[r²SCAN] InGa4N2As3 (R3m, #160): lattice constant a = 3.743 Å, lattice constant c = 46.80 Å, density = 5.670 g/cm³, mean distance to the nearest neighbour = 2.218 Å, shortest distance between two atoms = 1.923 Å
[PET-MAD-S 1.6 (machine-learned potential)] Sr2MgPt4Ga3 intermetallic (P-4m2, #115), neutral V_Ga center (8-fold site), 40-atom cell, μi = μi(pure element): formation energy = 2.1 eV
[r²SCAN] KLaSiS4 (P21), neutral K-on-La antisite, 28-atom cell (remark: doubtful: the moment doesn't fit the electron count, so bands are partly filled on this k-mesh): net spin moment of the cell = 1.333 μB, largest spin moment on one atom = 0.209 μB
[GGA-PBEsol] Ba2SrPd4Sn3 (P-4m2), neutral Sn vacancy (5-fold site), 30-atom cell, from the pure elements: formation energy = 2.5 eV